We ran r²SCAN+rVV10 on Ba2CaYTe4 (P2/m, #10) and found that its mean atoms-in-molecules (AIM) basin volume for Ba is 29.1 Å³, its mean atoms-in-molecules (AIM) basin volume for Ca is 15.0 Å³, its mean atoms-in-molecules (AIM) basin volume for Y is 17.7 Å³ and its mean atoms-in-molecules (AIM) basin volume for Te is 48.8 Å³.

We ran r²SCAN+U on CoNbO4 (C2/m) and found that its K_0 is 193 GPa.

We ran r2SCAN meta-GGA on PrPt2 (Fd-3m, #227) and found that its shear modulus is 71.5 GPa, its elastic modulus (E) is 187 GPa, its Poisson's ratio σ is 0.31, its calculated density is 14.9 g/cc, its bulk modulus B is 165 GPa and its Ranganathan–Ostoja-Starzewski anisotropy index is 0.16.

We ran r2SCAN meta-GGA on Sr3RhAu2 (Pnma, #62) and found that its D(E_F) is 0.61 per eV per atom.